{"compound": "monoclinic La5Tl3", "space_group": "C2/c, #15", "system": "neutral point defect Tl_i, thallium-rich, 32 atoms/cell", "method": "SevenNet-0 (machine-learned potential)", "formation enthalpy [eV]": 0.26}
{"compound": "orthorhombic Ta2O5", "space_group": "Cmcm, #63", "system": "neutral point defect H_i, oxygen-rich, 42 atoms/cell", "method": "r²SCAN+D3(BJ)-ATM", "formation enthalpy [eV]": 0.39}
{"compound": "Au5InGe", "space_group": "P4/mmm", "system": "neutral In vacancy, 28-atom cell, from the pure elements", "method": "LDA", "remark": "doubtful: it includes the strain energy of another functional's geometry", "formation enthalpy [eV]": 2.01}
{"compound": "Sc2In3Ga3N8", "space_group": "Cm", "system": "neutral N vacancy (site 6 of 8), 32-atom cell, from the pure elements", "method": "r²SCAN+D3(BJ)", "remark": "doubtful: it includes the strain energy of another functional's geometry", "formation enthalpy [eV]": 2.61}